r2SCAN-D4/SMD//B3LYP-D4 gives the Si-N bond-breaking reaction in wet etching of silicon nitride by aqueous F⁻ (cluster model SiH(OH)<sub>2</sub>-NHSiH<sub>3</sub>) (3 additional explicit water molecules, 1 M etchant, associative pathway, not the lowest path found) (remark: this method missed its lab check; ωB97M-V's Si-N barriers are far below those from measured etch rates) a Gibbs energy of activation at 25 °C taken as the largest increase from the reactants or any preceding minimum of 55.1 kJ mol⁻¹.

ωB97M-V/SMD//B3LYP-D4 with 12 explicit outer waters predicts that MnF<sub>6</sub>³⁻ (aq) (OC-6 geometry, quintet) has a total IAO charge on the outer water molecules of -0.72 e.

PBEsol ΔSCF on r2SCAN+rVV10 geometries predicts that an F atom (bonded to N of the surface) of reacted ClF3 (split into ClF2 (with no bond to the surface) and F (on N)) on (0001) face of beta-Si<sub>3</sub>N<sub>4</sub> bearing 6.0 NH<sub>2</sub> and 6.0 NH species per square nanometre (coverage = 0.67/nm2) (remark: not checked against measurements; other products may be lower; less sure, as electrons probably drifted into a level that the hole pulls down) has a core-level shift (CLS) of F 1s with respect to the mean over the distinct F atoms bound to Cl in the free ClF<sub>3</sub> molecule of -2.57 eV.

r2SCAN+rVV10 predicts that ZnEt2 adsorbed on a free sheet of graphene (coverage 0.77 per nm², intact) has an E<sub>def</sub>(surface) of 0.00 eV, an adsorbate deformation energy of 0.01 eV, an adsorbate-slab interaction energy, excluding deformation energies of -0.51 eV and a nonlocal dispersion contribution to the adsorption energy of -0.32 eV.

r2SCAN+rVV10 predicts that Sc-doped Pbcn Hf<sub>0.5</sub>Zr<sub>0.5</sub>O<sub>2</sub> (6.25 cat.% Sc) with compensating O vacancies on 1.56% of O sites (film constrained in plane to the (001) net of the polar phase, biaxially strained by -3%, own lowest-energy orientation, alloy modeled by one Hf<sub>15</sub>Zr<sub>15</sub>Sc<sub>2</sub>O<sub>63</sub> SQS) has an average Bader charge of Sc of 2.11 e, an average Bader charge of Hf of 2.72 e, an average Bader charge of Zr of 2.69 e and an average Bader charge of O of -1.36 e.

HSE06 on r2SCAN geometries gives an In atom (bonded to 5 O at 2.04 to 2.32 Å) in amorphous mixed oxide of indium, gallium and zinc in the atomic proportions 3:1:2 (non-defective cell, melt-quench realization 5) (remark: such values missed their lab check, which had only other elements; a learned potential made the glass; the sign means little, as η is near 1) a ¹¹⁵In nuclear quadrupole coupling constant (C_Q) of -136 MHz.

scalar-relativistic PBE0 predicts that an isolated neutral H–Cr atom pair (lowest state found, referenced to the free atoms) (remark: not checked against measurements) has an E<sub>int</sub> at R = 1.2 Å of -0.141 eV and an E<sub>int</sub> at R = 1.3 Å of -1.119 eV.

r2SCAN with half a core hole gives an O atom (neighbours Ga at 1.92 Å (which has 4 O), In at 2.17 Å (5 O), In at 2.22 Å (6 O), In at 2.47 Å (6 O)) in amorphous mixed oxide of indium, gallium and zinc in the atomic proportions 1:3:2 (defect-free, melt-quenched sample 1, broadened by 1 eV, energy scale aligned to the experimental peak of ZnO) (remark: such values missed their lab check; a learned potential made the glass) a rising-edge energy at 0.25 Mb in the O K-edge absorption spectrum of 531.75 eV, a centre of gravity of the oxygen K-edge X-ray absorption spectrum over 528–548 eV of 538.55 eV, an energy position of peak 1 of 4 in the O K-edge X-ray absorption near-edge structure of 533.6 eV, a photon energy of O K-edge absorption peak 2 of 4 of 537.6 eV, an oxygen K-edge NEXAFS peak position (3rd peak out of 4) of 539.4 eV and an O K-edge XANES peak energy (peak 4 of 4) of 541.3 eV.

a collision-limit estimate on PBE0-D3(BJ) predicts that the gas-phase reaction SnH2(NHMe2) → SnH2 + HNMe2 (remark: not checked against measurements) has an upper bound on log10(k∞/s⁻¹) at 200 °C of 5.9, an upper bound on log10(k∞/s⁻¹) at 300 °C of 7.9 and an upper bound on log10(k∞/s⁻¹) at 400 °C of 9.3.

scalar-relativistic LDA gives an isolated neutral O–Au atom pair (lowest state found, referenced to the free atoms) (remark: not checked against measurements) an E<sub>int</sub> at R = 1.8 Å of -3.732 eV.

r2SCAN ΔSCF predicts that an In atom (with a share of the trapped electrons; neighbours O at 2.16, 2.23, 2.37 and 2.38 Å; nearest metal In at 2.97 Å; 3.39 Å from the defect) at interstitial H (charge -1; as a hydroxyl; nearest metals In at 2.4 Å, Zn at 2.6 Å, In at 2.8 Å, In at 2.8 Å and In at 3.1 Å) in amorphous mixed oxide of indium, gallium and zinc in the atomic proportions 4:1:1 (remark: not checked against measurements; a learned potential made the glass; metals trap two of the electrons, and in HSE06 such forms are almost never as stable as charge +1; includes a lasting rearrangement of the glass; without the cell's charged background, about 0.2 eV higher per unit of positive charge) has an In 3d core-level binding energy shift relative to the In average in the defect-free film of -0.27 eV.

PBE0-D3(BJ)//ωB97X-D3(BJ) predicts that the gas-phase insertion AlF3 + SiH2 → Al(SiH2F)F2 has a heat of reaction ΔH at 298 K of -195.9 kJ mol⁻¹.

r²SCAN gives a Ga atom (bonded to 4 O; 3.55 Å from the defect) (the higher in shift of 2 such) at an O vacancy holding two H (charge +2; as one H on metal and a hydroxyl; the missing O was bonded to 3 Ga; nearest metals Ga at 1.6 Å, Ga at 2.0 Å, Ga at 2.3 Å, Zn at 3.1 Å and Ga at 3.2 Å) in amorphous ternary oxide containing gallium and zinc in a mole ratio of 2 to 1 (remark: not checked against measurements; a learned potential made the glass; without the cell's charged background, about 0.2 eV higher per unit of positive charge; with the core hole its sign may differ) an initial-state ΔBE(Ga 1s) vs. the Ga mean in the defect-free film of 0.73 eV and an initial-state gallium 1s core-electron binding energy minus that of the same atom without the defect of 0.17 eV.

ωB97M-V//ωB97X-D3(BJ) predicts that gaseous InMe(NHMe) (name: methyl(methylamido)indium) has an indium 5p content of the orbital vacated by vertical electron removal of 35 %, an indium 5s content of the orbital vacated by vertical electron removal of 31 %, a carbon 2p content of the orbital vacated by vertical electron removal of 17 %, a nitrogen 2p content of the orbital vacated by vertical electron removal of 4 %, a hole-orbital weight outside the occupied free-atom shells (vertical ionization) of 6 % and an RMS radius of the orbital vacated by vertical ionization of 1.9 Å.

GGA-PBEsol gives interfacial B in the Cu(111)/Si<sub>3</sub>N<sub>4</sub>(0001) coincidence interface (beta polymorph of Si<sub>3</sub>N<sub>4</sub>) (one solute per 0.50 nm² of interface, lattice-matched at 9:1 surface cells with a 0° twist, mismatch strain of -0.3% and -0.3% taken up by Si<sub>3</sub>N<sub>4</sub>) (remark: not checked against measurements; an idealized interface, with no sites tried inside the Si3N4) a minimum segregation energy over all sites, relative to an interstitial site in bulk Cu (negative if bound) of -0.94 eV.

B2GP-PLYP-D3(BJ)//ωB97X-D3(BJ) predicts that the gas-phase ion-pair formation e⁻ + ZnMe2(OMe2) → ZnMe(OMe2)⁺ + CH3⁻ + e⁻ (remark: not checked against measurements) has a reaction threshold energy from thermochemistry at 0 K of 8.29 eV.

PBEsol on r2SCAN geometries predicts that silver diffusing by the vacancy mechanism in AlCTi<sub>2</sub> (#194) (substituting for Al, as a complex with a vacant Al site) (remark: the same calculation in r2SCAN missed its lab check; diffusion in real samples may be far faster) has an activation energy of diffusion with equilibrium vacancies, referenced to bulk Al of 3.76 eV.

rev-vdW-DF2 gives Ru(cyclo[CH2CHCHCHCHCH])(C6H6) adsorbed on Al-terminated RuAl(100) (remark: some starts fell apart, so it may be short-lived) a shortest Ru-Al distance (adsorbate Ru, surface Al) of 2.50 Å, a shortest ruthenium-ruthenium bond from adsorbate to surface of 3.05 Å, a shortest C-Al distance (adsorbate C, surface Al) of 2.15 Å, a longest Ru-C bond length in the adsorbate of 2.52 Å and a maximum C-C bond length within the adsorbate of 1.55 Å.

ωB97X-D3(BJ) gives gaseous TeHBr⁺ (doublet, cation of: bromohydridotellurium) a zero-point energy E<sub>ZP</sub> of 0.198 eV.

r²SCAN predicts that Ga-doped tetragonal (P42/nmc) HfO<sub>2</sub> with Ga on 18.8% of cation sites and compensating vacancies on 4.69% of O sites (fully relaxed Hf<sub>26</sub>Ga<sub>6</sub>O<sub>61</sub> supercell, one special quasi-random structure) (remark: the same calculation in r2SCAN+rVV10 missed its lab check; the tetragonal cell is distorted, and is tetragonal only on average) has a ΔE vs. Pca2_1 of -45.3 meV per formula unit.

r²SCAN gives an O atom (bonded to 2 Ga and 1 Zn; 2.78 Å from the defect) at interstitial H (charge -1; as H on metal; nearest metals Ga at 1.6 Å, In at 2.4 Å, Zn at 2.9 Å, Ga at 2.9 Å and Ga at 3.0 Å) in amorphous In-Ga-Zn oxide (In:Ga:Zn = 1:3:6) (remark: not checked against measurements; a learned potential made the glass; usually not the lowest form at this charge; without the cell's charged background, about 0.2 eV higher per unit of positive charge; with the core hole its sign may differ) an initial-state ΔBE(O 1s) vs. the O mean in the defect-free film of 0.23 eV and an initial-state oxygen 1s core-electron binding energy minus that of the same atom without the defect of -0.11 eV.

r2SCAN ΔSCF on r2SCAN+rVV10 geometries predicts that an Al atom (bonded to 2 C and Cl, and to O of the surface) of intact adsorbed AlMe2Cl on Mo(110), with half a layer of O in threefold hollows (2×1) (coverage 0.89 per nm²) (remark: its lab check passed, but had no case like this; its calibration, in a metal, may not carry over; at best metastable, as a reacted form is lower) has an Al 2p3/2 core-level binding energy relative to E<sub>F</sub> (calibrated against one experimental peak) of 73.42 eV.

HSE06 ΔSCF on r2SCAN+rVV10 geometries predicts that an O atom (bonded to C, and to Zn of the surface) of intact adsorbed Mo(CO)6 on bare a-InGaZnO<sub>4</sub> (coverage = 0.86/nm2) (remark: not checked against measurements; one small patch, and a learned potential made the glass) has a core-level O 1s binding-energy shift (relative to O bonded to C in gaseous hexacarbonylmolybdenum) of -0.05 eV.

r2SCAN+rVV10 predicts that H2 adsorbed on amorphous TiO<sub>2</sub> (4.1 OH/nm²) after the reaction O-H* + Ru(PhEt)(Et-chd) → O-Ru(PhEt)(Et-chd·H)* (slab cell with a surface area of 1.46 nm²) (remark: one patch of a glass that a learned potential made; the precursor's own reaction is doubtful) has a nearest-neighbour distance from the molecule's H to surface Ti of 3.48 Å and a Bader charge of the adsorbate of 0.00 e.

RPBE//r2SCAN+rVV10 predicts that the ligand transfer O* + PCl3 → O-PCl2* + Cl*, which hands Cl to a top Hf atom (originally bonded to 5 O) on bare amorphous HfO2 (1.19 nm² cell) (remark: not checked against measurements; one patch of a glass that a learned potential made) has a ΔE<sub>rxn</sub> (separated reactants → product) of -1.26 eV and a ΔE (separated reactants → product, best site) of -1.84 eV.

r2SCAN+rVV10 gives Sn(NMe2)4 adsorbed on TiN(111), with a full layer of NH in the places of the next N (coverage 1.08 per nm², intact) (remark: not checked against measurements; an idealized termination) an E<sub>ads</sub> (negative for stable adsorption) of -0.88 eV.

PBEsol on HSE06 geometries gives an arsenic substitutional on silicon neighboring interstitial oxygen in low quartz (O<sub>2</sub>Si) (spin-1/2 center with charge 0 and roughly C1 symmetry) a total arsenic spin population of -0.02 electrons, a total oxygen spin population of 1.02 electrons and a total silicon spin population of 0.00 electrons.

ωB97M-V/SMD//B3LYP-D4 predicts that the OH⁻-induced splitting of the Si–N bond of the water-solvated silicon nitride cluster Si(OH)<sub>3</sub>-NH<sub>2</sub> (no further explicit waters, etchant at 1 mol/L, associative path) (remark: this method missed its lab check; with so few waters the separated reactants lie too high, so the etchant seems too reactive) has a reactant-complex free energy at 25 °C, referenced to the free reactants of -44.3 kJ mol⁻¹, an activation free energy from the separated reactants to the first transition state (Si–O bond formation) at 25 °C of 40.9 kJ mol⁻¹, a ΔG<sub>IM</sub> relative to the sum of the isolated reactants (adduct intermediate, T = 25 °C) of -19.0 kJ mol⁻¹ and a Gibbs energy ΔG of the post-reactive complex relative to the reactants at infinite separation (25 °C) of -81.8 kJ mol⁻¹.

ωB97X-D3(BJ) gives gaseous RhCp(CO)⁻ (doublet, anion of: carbonyl(cyclopentadienyl)rhodium) a zero-point energy E<sub>ZP</sub> of 2.447 eV.

PBEsol + harmonic transition-state theory on rescaled r2SCAN geometries and vibrations gives Br<sub>i</sub> diffusion in Si<sub>2</sub>Ti (#70) (resting state: Br_Si + kicked-out Si, ∥ [001] (fastest direction), cell setting a ≤ b ≤ c, HBr/H<sub>2</sub> atmosphere at 1 bar per gas, hypothetical dilute solution without compound formation) (remark: not checked against measurements; the small cell strains the saddle, raising its energy) a log₁₀ of the permeability Φ (atoms m⁻¹ s⁻¹) at 100 °C of -72.3, a log₁₀ of the permeability Φ (atoms m⁻¹ s⁻¹) at 400 °C of -32.6 and a log₁₀ of the permeability Φ (atoms m⁻¹ s⁻¹) at 800 °C of -14.1.

r2SCAN+rVV10 gives an N dangling bond bonded to two Si and one Al, close to the interface of Si<sub>3</sub>N<sub>4</sub> on polar Al<sub>0.25</sub>Ga<sub>0.75</sub>N faces (1.2 Å into the amorphous Si3N4 from interface 1, the metal face, (0001), of Al0.25Ga0.75N against Si3N4, total charge 0, reaction: N• + H2 → N-H + H) (remark: one path at one site in one model; the released atom ends up bonded, not free; an end point may not be fully relaxed; the start is hardly a minimum; not checked against measurements) an activation barrier in the forward direction of 0.01 eV and a reaction energy, ΔE of -0.56 eV.

r²SCAN gives AlN (wurtzite), Y content 50% of cation sites (zero pressure, single Al<sub>24</sub>Y<sub>24</sub>N<sub>48</sub> SQS realization, uniform (no nucleation or domain walls) switching through the layered hexagonal structure) (remark: the same calculation in r2SCAN+rVV10 missed its lab check; real films switch at far lower fields) an ideal coercive field from the steepest point of the switching energy profile, forward of 15.3 MV/cm and a theoretical intrinsic coercivity from the steepest slope of the polarization-reversal path, backward of 16.7 MV/cm.